Computed values

Formula & Case & Method & Remark & Result \\
\hline
w-AlN & point defect Sb$_{Al}$, defect charge of -2 & HSE06 & from a small supercell, whose images affect the defect strongly & distance from Sb to N (the 2 nearest N) 2.12 Å; stretching force constant between Sb and N (the 2 nearest N) 10.2 eV/Å²; distance from Sb to N (the 3rd nearest N) 2.51 Å; stretching force constant between Sb and N (the 3rd nearest N) 1.6 eV/Å²; distance from Sb to N (the 4th nearest N) 2.78 Å; stretching force constant between Sb and N (the 4th nearest N) 1.9 eV/Å² \\
c-BN & point defect Sb$_{B}$, defect charge of +2 & HSE06 & from a small supercell, whose images affect the defect strongly & distance from Sb to N (the 4 nearest N) 1.85 Å; stretching force constant between Sb and N (the 4 nearest N) 35.3 eV/Å² \\